Computed values

| Crystal | Space group | System | Theory | Result |
|---|---|---|---|---|
| rhombohedral MgAl2Se4 | R-3m | - | PBEsol+D3 | average volume per atom 23.6 Å3/atom |
| tetragonal Ti4WIn3 | P4/mmm | - | PET-OMat-S (machine-learned potential) | G_VRH 49.44 GPa; Hill-averaged Young's modulus 127.8 GPa; elastic stiffness c11 166.4 GPa; elastic stiffness c12 80.76 GPa; elastic stiffness c13 84.88 GPa; elastic stiffness c33 110.9 GPa |
| triclinic ordered Y2Se2.5S0.5 | P-1 | - | PET-OMat-S (machine-learned potential) | compression modulus 44 GPa |
| tetragonal GaAl4P2As3 | I-4m2 | -1.5% axial strain in the [110] direction | DFT (LDA) | average volume per atom 21.2 Å3/atom |